* 2H-MoS2 [P63/mmc], Cl on S's site: r²SCAN+rVV10 (remark: the spin is unsure) number of unpaired electrons per defect of charge +1 0.0, number of unpaired electrons per defect of charge 0 1, m_loc(Cl), q = 0, PAW-sphere projection 0.06 μB
* amorphous InGaZnO_x (In/Ga/Zn molar ratio 1/2/1), Zn atom (neighbours O at 1.95, 2.03 and 2.04 Å; H at 1.73 Å; nearest metal Zn at 2.81 Å; 1.73 Å from the defect) at an O vacancy holding one H (charge 0; as H on metal; the missing O was bonded to 1 In and 2 Zn; nearest metals Zn at 1.8 Å, Zn at 1.8 Å, In at 2.6 Å, Ga at 3.3 Å and Ga at 3.7 Å): DFT (r2SCAN) (remark: not checked against measurements; a learned potential made the glass; the isotropic part lacks core polarization; this form is never the stable one in HSE06) A_iso(⁶⁷Zn) -10.3 MHz, ⁶⁷Zn HFC tensor principal value of least magnitude -8.4 MHz, ⁶⁷Zn hyperfine coupling Ayy (intermediate-magnitude principal value) -10.7 MHz, zinc-67 principal hyperfine parameter A of largest magnitude -11.9 MHz
* hydroxylated α-cristobalite SiO₂(101) (single silanols, 4.9 OH/nm²), C atom (in C12H33N4Ti; bonded to 3 H and N; one of 4 alike) of reacted Ti(NEtMe)4 (turned into C12H33N4Ti (with H from the slab, on O)), adsorbate coverage of 0.61 per nm²: r²SCAN+rVV10 (remark: other products may be lower) shortest C-H bond distance 1.09 Å, d_max(C–H) 1.10 Å, d_C-N 1.45 Å, vertical distance above the highest heavy atom of the adsorbate-free surface 4.5 Å
* CH₃CH₂CH₃* dissociation to CH₃CH₂CH₂* + H* at the (111) surface of iridium: harmonic transition-state theory on rev-vdW-DF2 (remark: this method missed its lab check on barriers) log10(kf/s⁻¹) at 200 °C 6.8, log10(kf/s⁻¹) at 300 °C 7.8, log10(kf/s⁻¹) at 400 °C 8.4, log10 of the reverse rate coefficient in s⁻¹ per surface site at 300 °C, for unit coverages of the reacting species 7.1, log10 of the reactive sticking coefficient at 300 °C -4.0
* HCl/Si(100)-p(2×2), clean surface with buckled dimers, coverage 0.85 per nm², reacted: split into Cl (on Si) and H (on Si), 1 Cl-H bond opened: ωB97M-V//r²SCAN+rVV10 (remark: the same calculation in r2SCAN+rVV10 missed its lab check; other products may be lower) reactive adsorption energy E_ads vs. gas-phase adsorbate (more negative = stronger binding) -3.02 eV
* interstitial H near the interface of Si4O5N2 on Si(001), 2.5 Å into the Si from interface 2, bonded to 2 Si at charge +1, bonded to 1 Si at charge -1: hybrid DFT (HSE06) (remark: one site in one model; a metastable level; its depth differs with its charge; this method missed its lab check) (+1/0) charge transition level above the Si VBM 0.81 eV, depth of the (+1/0) transition level below the Si conduction band edge 0.32 eV, Fermi level above the amorphous Si₄O₅N₂ VBM at which charge states +1 and 0 have equal formation energy 3.01 eV, Ec − E(+1/0), amorphous Si₄O₅N₂ 2.99 eV, (0/-1) charge transition level above the Si VBM 0.64 eV, depth of the (0/-1) transition level below the Si conduction band edge 0.49 eV
* CCCHCHCC adsorbed on the Mo(110) surface: optB88-vdW//rev-vdW-DF2 (remark: the same calculation in rev-vdW-DF2 missed its lab check) energy of formation from CH₄(g) and H₂(g) 5.04 eV
* amorphous SiN:H containing 20 at.% hydrogen (modeled as Si₄₄N₆₂H₂₆), reaction Si-H + H2S → Si-SH + H2 of one molecule with one Si-H bond, averaged over 3 representative bonds: PBE0-D3(BJ) on r²SCAN+rVV10 geometries (remark: barely checked against measurements; the glass is a bond-switching model; probably about 0.2 eV too low, to judge by coupled cluster on molecules) barrier height ΔE‡ relative to the infinitely separated molecule and glass 1.77 eV